## BeCd2Zn3Te6 (P3m1, No. 156)
rVV10 results
mean atomic volume: 30.9 Å³ per atom